Calculated properties

Q: What does DD-RSH-CAM give for S on Si's site in FeSi-type RuSi [P213]?
A: The shortest S–Ru bond length, q = +2 is 2.29 angstrom, the distance of the S atom from the lattice site, charge +2 is 0.09 angstrom, the shortest S–Ru bond length, q = +1 is 2.28 angstrom and the distance of the S atom from the lattice site, charge +1 is 0.10 angstrom.

Q: What does HSE06 on r2SCAN geometries give for a Zn atom (bonded to 4 O and 1 H; to 4 O without the defect; 2.01 Å from the defect) at interstitial H (charge -1; as H on metal; nearest metals In at 1.8 Å, Zn at 2.0 Å, Zn at 2.4 Å, Zn at 2.5 Å and In at 3.2 Å) in amorphous InGaZnO4 of low density (5.24 g/cm³) (remark: such values missed their lab check; a learned potential made the glass; usually not the lowest form at this charge)?
A: The ⁶⁷Zn C_Q is -28.7 MHz.

Q: What does hybrid DFT (HSE06) give for F on O's site next to interstitial F in bixbyite In2O3 [Ia-3] (charge +1, spin 1/2, about C1 symmetry, nucleus: F with 3 In at 2.12 to 2.28 Å and 1 F at 2.41 Å, part of the defect, 4.31 Å from the atom with the most spin) (remark: in a test radical the isotropic part was over 25% off the all-electron value)?
A: The smallest-magnitude ¹⁹F HFC tensor principal component is 0.58 MHz, the intermediate-magnitude principal value of the ¹⁹F hyperfine tensor is -2.87 MHz, the largest-magnitude ¹⁹F HFC tensor principal component is -3.48 MHz and the core-polarisation correction to a_iso(¹⁹F) is -0.55 MHz.

Task: estimate the PBEsol with a finer k-mesh on r2SCAN+rVV10 geometries result for a shorted capacitor of tetragonal (P4mm) PbZr0.5Ti0.5O3 (001) between Pt(001) electrodes (17 cation planes thick, ending in PbO, ordered alloy, fcc Pt strained to fit the film, abrupt single-domain model) (remark: the same calculation in HSE06 missed its lab check).
Answer: electron barrier Φe at the interface with negative bound polarization charge 1.63 eV, n-type SBH (polarization into the interface) 1.23 eV, hole barrier Φh at the interface with negative bound polarization charge 0.76 eV and p-type SBH (polarization into the interface) 1.17 eV

Task: estimate the harmonic transition-state theory on RPBE//rev-vdW-DF2 result for the reaction hfac* → CHC(CF3)O* + CF3CO* on Rh(211) (hfac: hexafluoroacetylacetonate).
Answer: log10 of the forward rate coefficient in s⁻¹ at 200 °C 9.9, log10 of the forward rate coefficient in s⁻¹ at 300 °C 10.6, log10 of the forward rate coefficient in s⁻¹ at 400 °C 11.1 and log10 of the reverse rate constant in s⁻¹ at 300 °C, per site at unit coverages 6.2

Task: estimate the binary-encounter-Bethe (BEB) theory on Hartree-Fock orbitals with an ωB97M-V threshold result for gaseous InOI (name: iodooxoindium) (remark: not checked against measurements).
Answer: 70 eV total electron ionisation (EI) cross-section 10.6 Å², 100 eV total electron ionisation (EI) cross-section 10.2 Å², 200 eV total electron ionisation (EI) cross-section 8.20 Å², 500 eV total electron ionisation (EI) cross-section 4.92 Å² and 1000 eV total electron ionisation (EI) cross-section 3.03 Å²

Q: What does LAK on r2SCAN geometries give for an O atom (bonded to 1 In, 1 Ga and 1 Zn; 2.48 Å from the defect) at interstitial H (charge -1; as H on metal; nearest metals In at 1.9 Å, In at 2.1 Å, Ga at 2.2 Å, Zn at 3.0 Å and Zn at 3.1 Å) in amorphous In-Ga-Zn oxide (In:Ga:Zn = 5:1:3) (remark: such values missed their lab check; a learned potential made the glass; usually not the lowest form at this charge)?
A: The NQCC C_Q for ¹⁷O is 3.91 MHz.

Task: estimate the rev-vdW-DF2 result for the band of the symmetric N-H stretch of NH2 bonded to Mo (one mode per cell) at the reacting site after the step O-MoCl4* + NH3 → O-MoCl3(NH2)* + HCl (earlier: MoCl5 binds at O-H and loses Cl as HCl) on α-cristobalite SiO2(101) with 4.9 single silanols per nm² (1.6 nm² cell) (remark: such values missed their lab check in r2SCAN+rVV10; the product may have lower forms).
Answer: harmonic wavenumber 3325 cm⁻¹

Task: estimate the a mean-field microkinetic model on RPBE//rev-vdW-DF2 (worse than guessing on published processes) result for thermal ALD of Mo on Mo(110) from MoI4, then O2, then CH3OH (doses: 10 Pa for 2 s then 100 Pa for 10 s then 100 Pa for 10 s, with 5 s purges) (remark: this model missed its lab check; saturation is unsure, as dense layers rebuild the surface; no growth of Mo, with solid Mo4O11 favoured; that may be false, as this functional puts deposition too far uphill).
Answer: net Mo GPC at 100 °C 0.00 atoms/nm², net Mo GPC at 200 °C 0.00 atoms/nm², net Mo GPC at 300 °C 0.00 atoms/nm² and net Mo GPC at 400 °C 0.00 atoms/nm²

Task: estimate the DFT (PBEsol) result for P21/c ZrO2 co-doped with 6.25% Y on the cation sublattice and 3.12% F on the anion sublattice (zero pressure, one Zr30Y2O62F2 SQS).
Answer: one third of the trace of the static dielectric tensor at fixed strain 20.1, lowest principal low-frequency permittivity at constant strain, electronic plus ionic 16.7, intermediate principal static κ at fixed strain 21.2 and largest principal static dielectric constant at fixed strain 22.5

Task: estimate the r2SCAN-D4//ωB97X-D3(BJ) result for the gas-phase dissociative ionization e⁻ + EtNH2 → NH2CH2CH2⁺ (rearranged) + H + 2 e⁻ (parent molecule: ethylamine).
Answer: thermodynamic threshold energy at 0 K 9.43 eV

Q: What does ωB97M-V/C-PCM//B3LYP-D4 give for the wet-etch reaction in which liquid water breaks the Ge-Ge bond of germanium modeled as a GeH(GeH3)F-GeH3 cluster (extra explicit H2O: 3, medium: pure water, mechanism: associative) (remark: this method missed its lab check; no saddle was found, so a constrained structure stands in for it; in ωB97M-V/SMD it lies below a neighboring minimum, so is no barrier from that side)?
A: The ΔG_TS1 relative to the sum of the isolated reactants (Ge–O bond making, T = 25 °C) is 28.9 kJ/mol.

Q: What does HSE06 + Boltzmann transport with a constant mean free path give for Sc3Ni2Si3 [Cmcm] (r2SCAN structure, axes a < b < c) (remark: the same calculation in r2SCAN missed its lab check)?
A: The nH(295 K) from the magnitude of the mean Hall coefficient is 1.90 ×10²² cm⁻³ and the μ_Hall/ℓ (T = 295 K, MFP ℓ in nm) is 1.15 cm² V⁻¹ s⁻¹.

Q: What does DFT (r2SCAN) give for a Ga atom (bonded to 4 O; to 5 O without the defect; 2.20 Å from the defect) at an O vacancy (charge +2; the missing O was bonded to 1 In and 3 Ga; nearest metals In at 2.0 Å, Ga at 2.2 Å, Ga at 2.4 Å, Ga at 2.8 Å and Ga at 3.3 Å) in amorphous In-Ga-O with In:Ga = 1:5 (remark: not checked against measurements; a learned potential made the glass; includes a lasting rearrangement of the glass; without the cell's charged background, about 0.2 eV higher per unit of positive charge; with the core hole its sign may differ)?
A: The Ga 1s binding energy shift without final-state effects, relative to the Ga average in the defect-free film is 0.35 eV and the defect-induced initial-state shift in the Ga 1s binding energy of the same atom is 0.21 eV.

Task: estimate the transition-state theory on rev-vdW-DF2//r2SCAN+rVV10 result for the reaction Mo(NMe2)4 → C8H23MoN4* + H* (by C-H scission; Mo(NMe2)4 = tetrakis(dimethylamido)molybdenum) at a full inhibitor layer of butanethiol (bound by BuSH → C4H9* + S* + ½ H2; 2.7 per nm²) on bare W(110) (1.48 nm² cell, gas at 10 Pa) (remark: not checked against measurements; with estimated vibrations).
Answer: activation energy for reaction out of the adsorbed state from the Arrhenius equation at 250 °C 1.20 eV, log10[k(250 °C)/s⁻¹] for the adsorbed precursor state reacting -2.9, log10 of the reverse rate constant in s⁻¹ at 250 °C 4.8 and log10 of the reaction probability at 250 °C -14.1

Task: estimate the CCSD(T)//ωB97X-D3(BJ) result for gas-phase formation of the bare Ga⁺ ion via e⁻ + Ga(NH3) → Ga⁺ + NH3 + 2e⁻ (remark: not checked against measurements).
Answer: thermodynamic threshold energy at 0 K 6.29 eV

Q: What does DD-PBE0 on HSE06 geometries give for the complex formed by substitutional O on the C site and a C vacancy in 4H-SiC [P63mc] (4H polytype, charge +1, spin 1/2, on the hexagonal site of C and the quasi-cubic site of C, about Cs symmetry, nucleus: C with 4 Si at 1.87 to 1.90 Å, 1.87 Å from the atom with the most spin, mean of 2 alike)?
A: The A_iso(¹³C) is 24.2 MHz, the ¹³C anisotropic hyperfine parameter b (A∥ = a + 2b) is 5.33 MHz and the local spin population from Voronoi analysis is 0.054 electrons.

Task: estimate the DFT (PBEsol) result for Ti2InC MAX phase (geometry optimized at the r²SCAN level).
Answer: ⟨vF⟩ 4.97 ×10⁵ m/s

Q: What does CCSD(T)//PBE0-D3(BJ) give for the gas-phase reaction Cu(OMe) → CuH + HCHO (remark: not checked against measurements; a large T1 diagnostic)?
A: The one-step enthalpic barrier at 298 K is 96.0 kJ/mol.

Task: estimate the DD-PBE0 on HSE06 geometries result for substitutional P on the N site in beta-Si3N4 (charge -1, spin 1/2, on the N site with 3 Si at a mean 1.74 Å, about C1 symmetry, nucleus: Si with 4 N at 1.70 to 1.74 Å, 3.19 Å from the atom with the most spin) (remark: this charge is never the stable one; the isotropic part lacks core polarization).
Answer: isotropic hyperfine constant a(²⁹Si) -121 MHz and ²⁹Si anisotropic HFCC A_aniso (A∥ = A_iso + 2A_aniso) -6.95 MHz

Q: What does HSE06 ΔSCF on r2SCAN+rVV10 geometries give for a surface Al atom (bonded to 3 N, and to C of the adsorbate; 0.2 Å above the adsorbate-free surface's top heavy atom) beside reacted SiHMe3 (split into C2H7Si (on Al and N) and CH3 (on Al)) on bare AlN(10-10) surface (θ = 1.08 nm⁻²) (remark: its lab check passed, but had no case like this; other products may be lower)?
A: The Al 2p3/2 binding energy shift relative to the substrate peak is 0.40 eV.

Q: What does r2SCAN+rVV10 give for B1 MgO (R-3m phase, (111) film, biaxial strain of -1%) (remark: not checked against measurements)?
A: The average bond length at the Mg sites is 2.082 angstrom, the minimum Mg bond distance d_min is 2.082 angstrom, the effective co-ordination number of magnesium is 6, the maximum displacement d_max of Mg from its ideal site is 0.00 angstrom and the maximum displacement d_max of O from its ideal site is 0.00 angstrom.

Task: estimate the collision-limit rate theory on PW6B95-D3(BJ)//ωB97X-D3(BJ) result for the gas-phase ligand exchange MoO2Br2 + Al(CH3)2Cl → MoO2BrCl + Al(CH3)2Br (remark: not checked against measurements; no saddle was found, and the real rate may be far lower).
Answer: log10 k∞ at 100 °C (upper limit, k∞ in cm³ molecule⁻¹ s⁻¹) -10.3, log10 k∞ at 200 °C (upper limit, k∞ in cm³ molecule⁻¹ s⁻¹) -10.1, log10 k∞ at 300 °C (upper limit, k∞ in cm³ molecule⁻¹ s⁻¹) -10.0 and log10 k∞ at 400 °C (upper limit, k∞ in cm³ molecule⁻¹ s⁻¹) -9.9

Task: estimate the DFT (LDA) result for a 5-layer stack of WSe2 in AbA BcB CbC AcA CaC stacking (site letters run upward through the stack, cations lowercase and anions uppercase) (remark: not checked against measurements).
Answer: lattice constant a (taken from the isolated layer and kept fixed) 3.252 angstrom, electrostatic potential difference (vacuum above minus vacuum below) -1.1 mV and out-of-plane dipole moment per unit area P_2D (positive upward) -0.010 pC/m